PW6B95-D3(BJ)//ωB97X-D3(BJ) gives the homogeneous gas reaction in which HfHCl3 and BH3 swap ligands to yield HfH2Cl2 and BH2Cl (remark: not checked against measurements) a reaction enthalpy at 298 K of 110.6 kJ/mol.